Computed values

- tetragonal TiAl(001)/cubic InSb(110), coincidence cell 2: r²SCAN+rVV10 shortest interatomic distance across the interface 2.72 Å, interfacial dipole shift 0.277 eV
- cubic TmAu(110)/cubic Ge(110): r²SCAN+rVV10 shortest interatomic distance across the interface 2.69 Å, interfacial dipole shift -0.932 eV
- cubic BaMoO$_3$(111)/hexagonal MoTe$_2$(0001): r²SCAN+rVV10 shortest interatomic distance across the interface 2.66 Å, interfacial dipole shift -0.270 eV
- cubic Pd(100)/orthorhombic BaGeO$_3$(001), coincidence cell 2: r²SCAN+rVV10 shortest interatomic distance across the interface 2.13 Å, interfacial dipole shift 1.82 eV
- rhombohedral Ni$_3$S$_2$(10$\bar{1}$1)/tetragonal ZnGeP$_2$(101): r²SCAN+rVV10 shortest interatomic distance across the interface 2.20 Å, interfacial dipole shift 0.143 eV
- R-3m PtCoO2(0001) on Pca21 ZrO2(210): r²SCAN+rVV10 shortest interatomic distance across the interface 1.99 Å, interfacial dipole shift 1.29 eV
- cubic Al(100)/tetragonal ZnAl$_2$Se$_4$(100): r²SCAN+rVV10 shortest interatomic distance across the interface 2.42 Å, interfacial dipole shift -1.34 eV
- Fm-3m Ag(100) on Ia-3 Dy2O3(110): r²SCAN+rVV10 shortest interatomic distance across the interface 2.38 Å, interfacial dipole shift 1.63 eV
- Pm-3m ScAl3(110) on P31c Ge3N4(10-10): r²SCAN+rVV10 shortest interatomic distance across the interface 1.89 Å, interfacial dipole shift -0.252 eV
- orthorhombic Pd$_7$Se$_4$(010)/monoclinic HfS$_3$(001): r²SCAN+rVV10 shortest interatomic distance across the interface 2.31 Å, interfacial dipole shift -0.506 eV
- hexagonal Mg(10$\bar{1}$1)/rhombohedral CuCrO$_2$(1$\bar{1}$02): r²SCAN+rVV10 shortest interatomic distance across the interface 1.95 Å, interfacial dipole shift -0.147 eV
- monoclinic CoGe(100)/orthorhombic ZnO$_2$H$_2$(001): r²SCAN+rVV10 shortest interatomic distance across the interface 1.90 Å, interfacial dipole shift -0.731 eV
- R-3m Ba3Nb2O8(0001) on Fd-3m Si(111): r²SCAN+rVV10 shortest interatomic distance across the interface 3.47 Å
- orthorhombic TaB(010)/tetragonal InGaP$_2$(112) [zincblende (110)]: r²SCAN+rVV10 shortest interatomic distance across the interface 2.34 Å, interfacial dipole shift -0.147 eV
- rhombohedral NaYS$_2$(10$\bar{1}$4)/cubic Si(100): r²SCAN+rVV10 shortest interatomic distance across the interface 2.27 Å
- P21/c Bi2O3(10-1) on P-4m2 Si3Ge(110) [diamond structure (100)]: r²SCAN+rVV10 shortest interatomic distance across the interface 1.58 Å, interfacial dipole shift -0.229 eV
- cubic LaMg(100)/trigonal BaSb$_2$O$_6$(10$\bar{1}$1): r²SCAN+rVV10 shortest interatomic distance across the interface 1.96 Å, interfacial dipole shift -1.73 eV
- tetragonal WSi$_2$(101)/orthorhombic ZnGeN$_2$(100): r²SCAN+rVV10 shortest interatomic distance across the interface 1.77 Å, interfacial dipole shift 0.494 eV
- I41/amd LuPO4(100) on Fd-3m Si(111): r²SCAN+rVV10 shortest interatomic distance across the interface 1.89 Å
- cubic Cu(111)/monoclinic BiSe$_2$(100): r²SCAN+rVV10 shortest interatomic distance across the interface 2.40 Å, interfacial dipole shift -0.106 eV
- cubic Ta(110)/orthorhombic ThS$_2$(001): r²SCAN+rVV10 shortest interatomic distance across the interface 2.47 Å, interfacial dipole shift 1.40 eV
- Fd-3m LaMg2(110) on P4mm PbTiO3(210): r²SCAN+rVV10 shortest interatomic distance across the interface 1.95 Å, interfacial dipole shift -0.484 eV
- cubic NbN(100)/tetragonal Ag$_2$BaGeS$_4$(001): r²SCAN+rVV10 shortest interatomic distance across the interface 2.51 Å, interfacial dipole shift -0.554 eV
- tetragonal CoPt(001)/tetragonal Cu$_2$CdGeTe$_4$(001): r²SCAN+rVV10 shortest interatomic distance across the interface 2.33 Å, interfacial dipole shift 0.114 eV
- Pm-3n Nb3Ge(100) on Cmcm InPO4(011): r²SCAN+rVV10 shortest interatomic distance across the interface 2.12 Å, interfacial dipole shift -2.17 eV
- cubic TiRu(110)/tetragonal ZrO$_2$(100): r²SCAN+rVV10 shortest interatomic distance across the interface 2.05 Å, interfacial dipole shift 1.89 eV
- P63/mmc Be(10-10) on P21/c LaVO4(001): r²SCAN+rVV10 shortest interatomic distance across the interface 1.56 Å, interfacial dipole shift 0.591 eV
- hexagonal Ru$_2$B$_3$(10$\bar{1}$2)/orthorhombic AlGaN$_2$(010) [wurtzite (10-10)]: r²SCAN+rVV10 shortest interatomic distance across the interface 1.48 Å, interfacial dipole shift 0.741 eV
- orthorhombic Cu$_3$Sn(100)/tetragonal Cu$_2$CdSiTe$_4$(110): r²SCAN+rVV10 shortest interatomic distance across the interface 2.34 Å, interfacial dipole shift -0.155 eV
- Fm-3m SrTe(100) on Pn-3m Ag2O(100), fit 2: r²SCAN+rVV10 shortest interatomic distance across the interface 2.32 Å, interfacial dipole shift -1.23 eV
- cubic Ag(111)/orthorhombic ScAlN$_2$(100) [wurtzite (11-20)]: r²SCAN+rVV10 shortest interatomic distance across the interface 2.45 Å, interfacial dipole shift 1.93 eV
- hexagonal C(0001)/trigonal Mg$_4$Nb$_2$O$_9$(0001): r²SCAN+rVV10 shortest interatomic distance across the interface 2.71 Å, interfacial dipole shift -0.434 eV